compound; space group; system; theory; remark; result
fcc Ir; -; Re_Ir–V_Ir center, in the lowest form on its migration path; r2SCAN; "a rival form or path lies close; the same calculation in PBEsol missed its lab check"; defect relaxation volume -5.1 Å³
WSi₂; I4/mmm; B diffusing interstitially, in the slowest direction, within the (001) plane; RPBE + harmonic transition-state theory on rescaled r2SCAN geometries and vibrations; "not checked against measurements; most of the impurity would be trapped at vacancies, so a measured diffusivity would be lower"; "log₁₀[D(100 °C)/(m² s⁻¹)] -33.9; log₁₀[D(400 °C)/(m² s⁻¹)] -21.5; log₁₀[D(800 °C)/(m² s⁻¹)] -15.8; effective activation energy of diffusivity, −k_B d(ln D)/d(1/T), at 400 °C 2.05 eV; log10 of the diffusion pre-exponential factor D_0 (m²/s) at 400 °C -6.2"
vacancy-compensated Ni-doped HfO₂ (monoclinic, P21/c) with 6.25% Ni on cation sites and 3.12% vacancies on O sites; -; stress-free, one quasi-random Hf30Ni2O62 cell; HSE06; not checked against measurements; average ion-clamped dielectric constant ε_∞ 4.20
TiN; Fm3̄m; substrate-free layer, 4.02 nm thick, parallel to the (100) plane, 19 atomic layers, 300 K, current along [001]; RPBE on rescaled r2SCAN geometries; not checked against measurements; "ballistic conductance per unit width G/W 56.8 G₀/nm; area-specific ballistic conductance G_bal/A 1.08 ×10¹⁵ S/m²; ratio of ballistic conductance per cross-sectional area to that of the bulk 0.986; conductivity ratio σ/σ_bulk assuming equal, constant relaxation times 0.924"
3C-SiC; -; point defect Fe_C, charge +2, 2 unpaired electrons, Fe relaxed off the site, like an interstitial beside a vacancy, no free-carrier scattering, 1e20 defects/cm³; HSE06 (partly with r2SCAN force constants) + T-matrix and Boltzmann transport; "the same calculation in r2SCAN missed its lab check on dopants that give free carriers; the defect's scattering is probably a little low; leaves out scattering by the defect's spin or reorientation; may not be converged in the phonon mesh; from a small supercell, whose images affect the defect strongly"; lattice thermal conductivity κ_L at 300 K including only the force-constant perturbation of the defect 254 W m⁻¹ K⁻¹
gas-phase reaction Al(EtCp) → Al(CH3) + cyclo[C(CH2)CHCHCHCH]; -; -; r2SCAN+rVV10//PBE0-D3(BJ); not checked against measurements; enthalpy of reaction at 298 K 265.0 kJ/mol
Co_ad on free-standing ML 2H-WS₂; -; -; r2SCAN+rVV10; not checked against measurements; binding energy of the free neutral atom to the sheet (positive if bound) 2.15 eV
gas-phase reaction Si(NMe2)4 + H2O → Si(NMe2)3(OH) + HNMe2; -; -; transition-state theory on ωB97M-V//PBE0-D3(BJ); "not checked against measurements; the barrier from the reactants' complex may be much higher"; "log10 of the reaction frequency per molecule (s⁻¹) in 100 Pa of co-reactant at 200 °C -9.5; log10 of the reaction frequency per molecule (s⁻¹) in 100 Pa of co-reactant at 300 °C -7.5; log10 of the reaction frequency per molecule (s⁻¹) in 100 Pa of co-reactant at 400 °C -6.0"
gaseous Ir(OAc)3; -; name: tris(acetato)iridium; binary-encounter-Bethe (BEB) theory on Hartree-Fock orbitals with an ωB97M-V threshold; "not checked against measurements; Hartree-Fock's electronic state may differ from DFT's"; "ionization rate constant K_iz for Maxwellian electrons at T_e = 2 eV 3.9e-16 m³/s; ionization rate constant K_iz for Maxwellian electrons at T_e = 3 eV 3.2e-15 m³/s; ionization rate constant K_iz for Maxwellian electrons at T_e = 5 eV 2.3e-14 m³/s; ionization rate constant K_iz for Maxwellian electrons at T_e = 10 eV 1.4e-13 m³/s"
reduced-density amorphous InGaZnO₄ (ρ = 5.24 g cm⁻³); -; Zn atom (bonded to 4 O at 1.87 to 2.14 Å), defect-free, quenched sample 3; r2SCAN with semicore states; "such values missed their lab check; a learned potential made the glass"; ⁶⁷Zn C_Q 30.2 MHz
gaseous MoF(NH2); -; name: amidofluoromolybdenum; B2GP-PLYP-D3(BJ)//ωB97X-D3(BJ); "not checked against measurements; a ground state's spin is unsure; spin-contaminated"; "adiabatic electron affinity (AEA) 0.71 eV; VDE (anion) 0.73 eV"
Si(110) with H termination away from the reaction site; -; reaction SiH2Cl2(g) → SiH2Cl* + Cl* (dissociative adsorption) at two top atoms that surface each other across a trough (bare Si and bare Si), 1.25 nm² cell; rev-vdW-DF2//r2SCAN+rVV10; "r2SCAN+rVV10 missed its lab check on barriers; a lower path may exist"; "E_a (relative to the adsorbed state) 0.17 eV; ΔE‡ measured from the infinitely separated reactants -0.13 eV; reverse activation barrier E_a(rev) 2.22 eV; max(E_j − E_i) over all states i and later states j of the reaction path 0.17 eV"
tetragonal P42/nmc HfO₂ with Ce substituting 6.25% of the cations; -; stress-free, one quasi-random Hf30Ce2O64 cell; PBEsol; the same calculation in r2SCAN+rVV10 missed its lab check; energy relative to the polar orthorhombic Pca2_1 phase 60.2 meV per formula unit
polar orthorhombic (Pca21) HfO₂ with Sn on 3.12% of the cation sites; -; stress-free, one quasi-random Hf31SnO64 cell, single domain, axis 1 the long one and 3 along the polarization as counted from fluorite; HSE06; not checked against measurements; "C44 99 GPa; C55 87 GPa; C66 134 GPa"
a single Cu adatom on Ta(110) with Pb in a quarter of its top layer; -; -; transition-state theory on RPBE with r2SCAN+rVV10's prefactor; "not checked against measurements; the added element's arrangement is assumed"; "per-path rate constant for hopping in the lowest-barrier direction at 25 °C 0.15 s⁻¹; per-path rate constant for hopping in the lowest-barrier direction at 100 °C 71 s⁻¹; per-path rate constant for hopping in the lowest-barrier direction at 250 °C 77000 s⁻¹; per-path rate constant for hopping in the lowest-barrier direction at 400 °C 3.7e+06 s⁻¹"
MoC; P6̄m2; shear displacement by [0001] across the (011̄0) plane; PBEsol on r2SCAN geometries; not checked against measurements; unstable stacking-fault energy, relaxed only along the normal 2494 mJ/m²
splitting of surface-bound PO into adsorbed oxygen and phosphorus atoms on Al/Co-terminated CoAl(110); -; -; harmonic transition-state theory on optB88-vdW//rev-vdW-DF2; the same calculation in rev-vdW-DF2 missed its lab check on barriers; "base-10 logarithm of the forward reaction rate constant in s⁻¹ at 200 °C 11.5; base-10 logarithm of the forward reaction rate constant in s⁻¹ at 300 °C 11.6; base-10 logarithm of the forward reaction rate constant in s⁻¹ at 400 °C 11.8; base-10 logarithm of the per-site reverse rate constant in s⁻¹ at 300 °C and unit coverages 6.5"
gas-phase reaction GaEt3 + NH3 → GaEt2(NH2) + C2H6; -; -; transition-state theory on CCSD(T)//PBE0-D3(BJ); "not checked against measurements; the barrier from the reactants' complex may be much higher"; "log10 of the reaction frequency per molecule (s⁻¹) in 100 Pa of co-reactant at 200 °C -5.3; log10 of the reaction frequency per molecule (s⁻¹) in 100 Pa of co-reactant at 300 °C -3.9; log10 of the reaction frequency per molecule (s⁻¹) in 100 Pa of co-reactant at 400 °C -2.9"
reaction Al(N(CH3)2)2(EtCp)* → Al(N(CH3)2)(EtCp)* + N(CH3)2* on Al/Ir-terminated IrAl(110); -; -; harmonic transition-state theory on rev-vdW-DF2; this method missed its lab check on barriers; "base-10 logarithm of the forward reaction rate constant in s⁻¹ at 200 °C 1.9; base-10 logarithm of the forward reaction rate constant in s⁻¹ at 300 °C 3.9; base-10 logarithm of the forward reaction rate constant in s⁻¹ at 400 °C 5.3; base-10 logarithm of the per-site reverse rate constant in s⁻¹ at 300 °C and unit coverages 3.0; log10 of the reaction probability per gas-surface collision at 300 °C 0.0"
Si₀.₅Ge₀.₅(100)-(2×1) with one F per dimer atom; -; etch step (*Si)2(*SiF)GeF + H(g) → (*Si)2GeHF + *SiF• (H• breaking the Ge-Si dimer bond, from the Ge side), at a site where one Ge atom starts bonded to F at 1.74, Si at 2.40, Si at 2.41, Si at 2.46 Å, 1.22 nm² cell; r2SCAN+rVV10; one random arrangement of the alloy; ΔE_ZPE for the reaction, from isolated reactants to product 0.19 eV
amorphous Ga₂O₃; -; "Ga atom (neighbours O at 1.86, 1.87, 1.88 and 1.92 Å; nearest metal Ga at 2.87 Å; 2.36 Å from the defect) at an O vacancy holding two H (charge +1; as one H on metal and a hydroxyl; the missing O was bonded to 3 Ga; nearest metals Ga at 2.0 Å, Ga at 2.2 Å, Ga at 2.6 Å, Ga at 2.7 Å and Ga at 2.9 Å)"; HSE06 on r2SCAN geometries; "a learned potential made the glass; this form is never the stable one in HSE06"; "spin-up minus spin-down s-electron count in the atomic PAW sphere 0.010 electrons; n_p↑ − n_p↓ within the atomic PAW sphere 0.011 electrons; d-orbital spin population in the atom's PAW sphere 0.008 electrons"
Si-C bond breaking by acid hydrolysis (H₃O⁺, aqueous) in the Si(OSiH₃)(OH)₂-CH₃ cluster model of a low-dielectric-constant organosilicate; -; 3 further explicit waters, etchant at 1 mol/L, dissociative path; ωB97M-V/SMD//B3LYP-D4; "this method missed its lab check; probably too high, as the hydronium must stay beside the bond"; "overall free-energy barrier ΔG‡ (25 °C, largest climb from the reactants or any earlier minimum) 177.5 kJ/mol; log10 of the pseudo-first-order Eyring rate constant per bond in s⁻¹ at 25 °C and 1 mol/L etchant -18.3; per-bond log_10(k_TST/L mol⁻¹ s⁻¹) at 25 °C in the dilute limit -18.3"
O vacancy near the amorphous HfO₂/amorphous InGaZnO₄ interface; -; 5.6 Å into the amorphous HfO2 from interface 2, total charge +2, reaction: H in the O vacancy + H on a nearby anion → the vacancy + H2; r2SCAN; "one path at one site in one model; the H2 is bound to the site; an end point may not be fully relaxed; may include a change elsewhere in the stack; the path dips below its end; not checked against measurements"; backward barrier 0.74 eV
amorphous In₂O₃; -; "O atom (bonded to 3 In; 3.13 Å from the defect) at an O vacancy holding one H (charge +1; as H on metal; the missing O was bonded to 4 In; nearest metals In at 1.8 Å, In at 2.6 Å, In at 2.6 Å, In at 3.6 Å and In at 3.6 Å)"; r2SCAN; "such values missed their lab check; a learned potential made the glass; includes a lasting rearrangement of the glass"; "NQCC C_Q for ¹⁷O 4.62 MHz; electric-field-gradient (EFG) asymmetry η 0.55"